Simulation summary

Task: estimate the r2SCAN+rVV10 result for NbSbTe₄ (Cmc2₁).
Answer: minimum Nb–Te interatomic distance 2.87 angstrom and minimum Sb–Te interatomic distance 2.90 angstrom